First-principles data

VBi2SbO8 (I-4)
functional: DFT (PBEsol)
mean electronic relative permittivity: 6.657
long-wavelength refractive index (mean over directions): 2.580
birefringence (extraordinary less ordinary index): -0.099